Simulation summary

Q: What does PBEsol give for the neutral point defect V_Al (next to 4 As) in Al2Ga3PAs4 in P1 (cell size N_atoms = 30) (remark: doubtful)?
A: The net spin moment of the cell is 0.129 μB and the largest spin moment on one atom is 0.018 μB.

Task: estimate the r2SCAN+D4 result for the neutral point defect V_Ga (site 2 of 6) in Ga6NP5 in P3m1 (48 atoms per supercell, pure elements as reference) (remark: doubtful).
Answer: formation energy 4.4 eV